DFT results

| crystal | case | functional | greatest force pulling the departing fragment back [eV/Å] | rise of the departing fragment at the greatest force [Å] |
|---|---|---|---|---|
| Cl-modified Al(111) (10.9 Cl nm⁻² added to the bare surface) | recoil ejection of AlCl2 from the surface, AlCl₂ given 3.154 eV along the outward surface normal as one unit, bound by 2 Al-Cl bonds, Al 1.96 Å beneath the top atom, 0.83 nm² cell, T = 0 K, one MD run, leaving fragment counted as the kicked atoms and any ligands that stayed on them, without those that detached | r2SCAN molecular dynamics | 2.63 | 0.96 |